Li2BiAsO6 [C2] / PBEsol / static dielectric constant 10.8
orthorhombic Cu3Mo [No. 59], on the lattice of MoNi3 / PBEsol / density of states within about 0.2 eV of the Fermi level 0.845 states/eV per atom
Mg2Cd2STe3 [Cm] / r2SCAN / static dielectric constant 8.7
B2 NiAl [Pm-3m], +1.5% shear strain between [110] and [001] / MS-PBEl / density of states within about 0.2 eV of the Fermi level 0.413 states/eV per atom / mean Fermi velocity 7.039 10⁵ m/s / energy relative to the unstrained cell 1.167 meV/atom / shear stress 2.105 GPa
tetragonal STaTi [No. 129] / HSE06+D3(BJ) / computed band gap 0.00 eV
cubic Ba2CdH6 [No. 225] / PET-OMAD-S+D3(BJ) (machine-learned potential) (remark: without LO-TO splitting) / highest zone-center phonon 1244 cm⁻¹
hexagonal NbNiP2 [No. 194], on the lattice of NiMoP2 / vdW-DF2 / density of states within about 0.2 eV of the Fermi level 0.462 states/eV per atom
cubic Nb2RuTa [No. 216], on the lattice of TaV2Ru / r2SCAN / mean distance to the nearest neighbour 2.653 Å / mean distance from the Nb site to its 8 nearest neighbours 2.653 Å